{"formula": "C16H14F3N5O", "sg": "P21", "xc": "r2SCAN+rVV10", "minimum hydrogen–oxygen bond distance d_min [Å]": 0.99, "minimum carbon–hydrogen bond distance d_min [Å]": 1.08, "minimum carbon–nitrogen bond distance d_min [Å]": 1.32, "minimum carbon–fluorine bond distance d_min [Å]": 1.34, "shortest C–C bond length [Å]": 1.38, "minimum carbon–oxygen bond distance d_min [Å]": 1.41}
{"formula": "TaRuB", "sg": "Pmma", "xc": "r2SCAN", "shortest B–B bond length [Å]": 1.93, "minimum ruthenium–boron bond distance d_min [Å]": 2.23, "minimum tantalum–boron bond distance d_min [Å]": 2.37}
{"formula": "HfS", "sg": "I41md", "xc": "r2SCAN", "minimum hafnium–sulfur bond distance d_min [Å]": 2.60}
{"formula": "Na2BaNb2O7", "sg": "Imm2", "xc": "r2SCAN", "minimum niobium–oxygen bond distance d_min [Å]": 1.85, "minimum sodium–oxygen bond distance d_min [Å]": 2.22, "minimum barium–oxygen bond distance d_min [Å]": 2.78}